We ran HSE06 hybrid DFT on Ni₃SbI₃ in Pm (on the lattice of Zn3SbI3) (remark: doubtful) and found that its net spin moment is 0.34 μB per atom.